First-principles data

gas-phase ion-pair formation e⁻ + PH(NHMe)2 → PH(NHMe)⁻ + NHMe⁺ (rearranged) + e⁻
functional: PBE0-D3(BJ)//ωB97X-D3(BJ)
remark: not checked against measurements
thermochemical threshold energy at 0 K: 8.55 eV

gaseous i-Si4H10, name: isotetrasilane
functional: r2SCAN-D4//ωB97X-D3(BJ)
adiabatic ionization energy: 8.80 eV

exchange reaction MoF6(g) + Al(CH3)2Cl(g) → MoClF5(g) + Al(CH3)2F(g)
functional: PW6B95-D3(BJ)//ωB97X-D3(BJ)
remark: not checked against measurements
transition-state enthalpy at 298 K (relative to the separated reactants, singlet path, step 2 of 2): 5.0 kJ/mol

amorphous In2O3, In atom (with a share of the trapped electrons; neighbours O at 2.24, 2.24, 2.26, 2.32 and 2.41 Å; nearest metal In at 3.04 Å; 1.75 Å from the defect) at an O vacancy (charge 0; the missing O was bonded to 3 In; nearest metals In at 1.5 Å, In at 1.8 Å, In at 3.0 Å, In at 3.6 Å and In at 3.7 Å)
functional: r2SCAN
remark: such values missed their lab check, which had only other elements; a learned potential made the glass
quadrupole coupling C_Q of ¹¹⁵In: 189 MHz
field-gradient asymmetry η: 0.64

Si(100)-(2×1), with one H on each dimer atom, etch step (*Ge)2(*GeH)SiF + HF(g) + H2O(g) → (*Ge)(*GeH)SiF2 + *GeH + H2O(g) (HF breaking the Si-Ge back bond, with H2O as the proton's relay; Ge in place of three of the site's Si neighbours), 1.18 nm² cell
functional: r2SCAN+rVV10
remark: this method missed its lab check on barriers; a higher saddle may lie on the way; the saddle covers only a later part of the step; the saddle covers only part of the step
reverse barrier (from the adsorbed products): 1.24 eV

organosilicate glass (SiCOH) with CH2 as a quarter of its bridges (modelled as Si32C16O48H32), reaction Si-C + HCl → Si-Cl + H-C of one molecule with one Si-C bond, at one 1.86 Å bond picked as typical, with the attacked Si bonded to 2 O and 2 C, and the leaving C to 2 H and 2 Si at angles of 107°, 110° and 115° to the bond
functional: PBE0-D3(BJ) on r2SCAN+rVV10 geometries
remark: not checked against measurements; the glass is a bond-switching model
energy of the molecule beside the bond before it reacts (relative to the free gas and the empty glass): 0.06 eV

P63mc GaN containing 1.2×10²¹ cm⁻³ of Sn_Ga substitutional defects (2.78% of Ga sites), periodic array of neutral dopants, at the undoped r2SCAN lattice, site symmetry 3m
functional: r2SCAN
remark: not checked against measurements
mean nearest-neighbor distance of Sn: 2.059 Å
shortest nearest-neighbor distance of Sn: 2.055 Å
longest nearest-neighbor distance of Sn: 2.071 Å
displacement of Sn from the lattice site: 0.00 Å
mean nearest-neighbor distance of the replaced atom in the undoped host: 1.948 Å

the gas-phase dissociation CoCl(CO) → Co(CO) + Cl
functional: r2SCAN-D4//ωB97X-D3(BJ)
remark: not checked against measurements
bond dissociation energy at 0 K: 4.69 eV

non-crystalline In–Ga–Zn oxide with [In]:[Ga]:[Zn] = 2:1:2, O atom (neighbours Ga at 1.88 Å (which has 4 O), Zn at 2.07 Å (4 O), In at 2.25 Å (6 O), In at 2.37 Å (5 O); 2.31 Å from the defect) at an O vacancy (charge +2; the missing O was bonded to 2 In and 1 Zn; nearest metals In at 2.1 Å, In at 2.4 Å, Zn at 2.7 Å, Ga at 3.1 Å and Zn at 3.4 Å)
functional: HSE06 on r2SCAN geometries
remark: such values missed their lab check; a learned potential made the glass
quadrupole coupling C_Q of ¹⁷O: 3.30 MHz
field-gradient asymmetry η: 0.27

gas-phase ion-pair dissociation e⁻ + InBr3(CO) → InBr2(CO)⁺ + Br⁻ + e⁻
functional: PBE0-D3(BJ)//ωB97X-D3(BJ)
remark: not checked against measurements
thermochemical threshold energy at 0 K: 7.43 eV

[Fe(NH3)3(H2O)3]³⁺(aq) ⇌ [Fe(NH3)3(OH)(H2O)2]²⁺(aq) + H⁺(aq)
functional: PBE0-D3(BJ)/SMD//B3LYP-D4 with 12 explicit outer waters
remark: the same calculation in ωB97M-V/SMD missed its lab check; the method's mean absolute error on like measurements is 2.2 log units
pKa at 25 °C: 0.2

cubic carbon (C) (space group Fd-3m, cubic), F_C, charge +1, no free-carrier scattering, 1e20 defects/cm³
functional: PBEsol (partly with r2SCAN force constants) + T-matrix and Boltzmann transport
remark: the same calculation in r2SCAN missed its lab check on dopants that give free carriers; from a small supercell, whose images affect the defect strongly
lattice thermal conductivity at 300 K (with only the defect's mass change): 1630 W/(m K)
lattice thermal conductivity at 300 K (with only the defect's force-constant change): 692 W/(m K)

Si2N2O (space group Cmc21), Zn on Si's site, charge -2, atom: Si with 1 O at 1.56 Å and 3 N at 1.75 Å, 3.1 Å from the defect
functional: PBEsol ΔSCF on r2SCAN geometries
remark: such values missed their lab check; the frozen core may make Si's shifts 10 to 20% too large
core-level Si 2p binding-energy shift (relative to the perfect crystal): -1.92 eV

reaction NH3* → NH2* + H* on Ru(0001) precovered with 1.3 dmbd per nm², 1.59 nm² cell, dmbd: 2,3-dimethylbutadiene
functional: optB88-vdW//rev-vdW-DF2
remark: the same calculation in rev-vdW-DF2 missed its lab check on clean surfaces' barriers; any barrier to entering the layer is left out
energy of the transition state relative to the gas-phase reactant: 0.23 eV

Pca2₁ HfO2 with 6.25% Ba on cation sites, compensated by vacancies on 3.12% of O sites, (001) film at 0% biaxial strain, one quasi-random Hf30Ba2O62 cell
functional: PBEsol
remark: not checked against measurements
lattice constant a: 5.273 Å
lattice constant b: 5.016 Å
lattice constant c: 5.101 Å

monoclinic hafnium(IV) oxide, Au_i, in its lowest form at each charge
functional: r2SCAN
remark: not checked against measurements
transition level above valence band (+3/+1): 1.42 eV
pressure coefficient of the transition level's height above the valence band (+3/+1): -7 meV/GPa
pressure coefficient of the transition level's depth below the conduction band (+3/+1): 13 meV/GPa